DFT results

| crystal | space group | system | theory | remark | result |
|---|---|---|---|---|---|
| α-cristobalite SiO2(101) with 4.9 single silanols per nm² | - | band of the rock of CH3 bonded to C (mixed with the rock of CH2 bonded to C and N; the 4th highest in wavenumber of 7 such; 3 modes per cell) at the reacting site after the step O-H* + Hf(NEt2)4 → O-Hf(NEt2)3* + HNEt2, 1.6 nm² cell | PBEsol | such values missed their lab check in r2SCAN+rVV10; the product may have lower forms | intensity-weighted band centre (harmonic) 749 1/cm |
| Ru(0001) with a (2×2) O adlayer at quarter-monolayer coverage in hcp hollows | - | band of the rock of CH3 bonded to C (mixed with the wag of CH2 bonded to C and Zn; the 2nd highest in wavenumber of 4 such; 2 modes per cell) at the reacting site after the step ZnEt2 → ZnEt* + Et*, 1.0 nm² cell | r2SCAN+rVV10 | such values missed their lab check in r2SCAN+rVV10; the product may have lower forms | intensity-weighted band centre (harmonic) 1160 1/cm; harmonic frequency ω of the deuterated analog (D for H) 949 1/cm |
| CuAu-I ordered In0.5Ga0.5As | P-4m2 | vacancy–S complex (V_{As}–S_{As}), In and Ga in alternate (001) planes (the real alloy is mostly random), charge 0, C1 symmetry, local vibrational mode: the only one | RPBE at r2SCAN's lattice | may lie within the host's longitudinal optical band | harmonic wavenumber for a supercell of 64 lattice sites with single-k-point sampling 273 1/cm |
| (0001)-oriented SiC (4H polytype) with one OH bonded to each uppermost silicon atom | - | band of the symmetric Mo-O stretch of O bonded to Mo (one mode per cell) at the reacting site after the step O-H* + MoO2Cl2 → O-MoO2Cl* + HCl, 1.0 nm² cell | r2SCAN+rVV10 | an idealized termination; the product may have lower forms | harmonic vibrational wavenumber ν̃ 1025 1/cm; harmonic frequency ω of the deuterated analog (D for H) 1026 1/cm |
| zinc-blende ZnS(110), with one H2S for each top Zn, a third of them split into SH and H | - | band of the S-H stretch of weakly hydrogen-bonded SH2 bonded to Zn (the 3rd highest in wavenumber of 3 such; 2 modes per cell) at the reacting site before the step S-H* + SiMe3(NMe2) → S-SiMe3* + HNMe2, 1.2 nm² cell | PBEsol | - | intensity-weighted band centre (harmonic) 2179 1/cm |
| ferroelectric orthorhombic HfO2 | - | N–C complex (N_{O}–C_{O}), charge +3, at a 3-fold site of O, C1 symmetry, local vibrational mode: the highest of 2, shared by the defect's C and N | RPBE at r2SCAN's lattice | its lab check passed, but had no case like this; the structure may be metastable in r2SCAN | ω_harm 1528 1/cm |
| OH-terminated amorphous InGaZnO4 (6.9 OH nm⁻²) | - | band of the O-Zn stretch of Zn bonded to two O (mixed with the In-O stretch of O bonded to Ga, In and Zn; one mode per cell) at the reacting site after the step O-H* + O-ZnEt* → (O)2Zn* + C2H6 (earlier: ZnEt2 binds at O-H and loses Et as C2H6), 1.2 nm² cell | rev-vdW-DF2 | such values missed their lab check in r2SCAN+rVV10; one small patch, and a learned potential made the glass; the product may have lower forms | harmonic vibrational wavenumber ν̃ 694 1/cm |
| ZB GaAs | - | Si–O complex (Si_{Ga}–O_{As}), charge 0, Cs symmetry, local vibrational mode: the 3rd highest of 4 | HSE06 at r2SCAN's lattice | - | harmonic wavenumber for a supercell of 64 lattice sites with single-k-point sampling 375 1/cm |
| A-La2O3 | - | Si–N complex (Si_{La}–N_{O}), charge +2, at a 4-fold site of O, C1 symmetry, local vibrational mode: the 5th highest of 5, shared by the defect's N and Si | r2SCAN | its lab check passed, but had no case like this | ω_harm 673 1/cm; harmonic frequency with the defect's ²⁸Si replaced by ³⁰Si 670 1/cm; harmonic wavenumber after ¹⁴N → ¹⁵N isotopic substitution at the defect N atom 661 1/cm; harmonic frequency ω with an O atom 1.53 Å away from the defect's N labeled as ¹⁸O instead of ¹⁶O 662 1/cm |
| clean α-Al2O3(0001) surface | - | band of the Si-O stretch of O bonded to three Al and Si (mixed with the symmetric Al-O stretch of O bonded to three Al and Si; one mode per cell) at the reacting site after the step SiMe3Cl → SiMe3* + Cl*, 1.4 nm² cell | r2SCAN+rVV10 | such values missed their lab check in r2SCAN+rVV10; other bonds also changed, which the equation doesn't show; the product may have lower forms | harmonic vibrational wavenumber ν̃ 770 1/cm; harmonic frequency ω of the deuterated analog (D for H) 778 1/cm |
| hydrogen-terminated silicon (100)-(2×1) with one hydrogen atom at each end of every dimer | - | band of the C-C stretch of CH3 bonded to C (mixed with the rock of CH3 bonded to C; the 2nd highest in wavenumber of 3 such; one mode per cell) at the reacting site after the step Si-H* + Mo(NtBu)2(NMe2)2 → Si-Mo(NtBu)2(NMe2)* + HNMe2, 1.2 nm² cell | PBEsol | the product may have lower forms | harmonic vibrational wavenumber ν̃ 895 1/cm |
| alpha-quartz GeO2 | P3_121 | H–N complex (H_{i}–N_{O}), charge +1, C1 symmetry, local vibrational mode: the highest of 3, mainly a stretch of N-H | RPBE at r2SCAN's lattice | - | ω_harm 3228 1/cm |
| wurtzite AlN | P63mc | N on Al's site, charge +3, Cs symmetry, local vibrational mode: the 2nd highest of 2 | r2SCAN | - | ω_harm 1006 1/cm; harmonic wavenumber after ¹⁴N → ¹⁵N isotopic substitution at the defect N atom 983 1/cm |
| wurtzite GaN | P6_3mc | Be–As complex (Be_{Ga}–As_{N}), charge +1, Cs symmetry, local vibrational mode: the 6th highest of 7, in a phonon gap | r2SCAN | its lab check passed, but had no case like this; the structure may be metastable in r2SCAN; the structure changed as it relaxed | ω_harm 394 1/cm |
| ordered Hf0.5Zr0.5O2 | Pc | Si–La complex (Si_{Hf}–La_{Zr}), polar orthorhombic phase, Hf and Zr in alternate (001) planes, charge -1, C1 symmetry, local vibrational mode: the 2nd highest of 3 | r2SCAN | its lab check passed, but had no case like this; may lie within the host's longitudinal optical band | ω_harm 829 1/cm; harmonic frequency with the defect's ²⁸Si replaced by ³⁰Si 822 1/cm; harmonic frequency ω with an O atom 1.68 Å away from the defect's Si labeled as ¹⁸O instead of ¹⁶O 820 1/cm |
| cubic Y2O3 | - | O–H complex (O_{i}–H_{i}), charge +1, C1 symmetry, local vibrational mode: the highest of 4, mainly a stretch of O-H | r2SCAN | the structure may be metastable in r2SCAN; rough, as the stretch pulls hard on its neighbours | ω_harm 3319 1/cm; wavenumber ν̃ in the harmonic approximation for ²H on the defect's H site 2417 1/cm; harmonic frequency ω with an O atom 0.99 Å away from the defect's H labeled as ¹⁸O instead of ¹⁶O 3308 1/cm |